Simulation summary

Task: estimate the HSE12 result for InB3AsPSb2 (P1).
Answer: effective mass of electrons 0.26 mₑ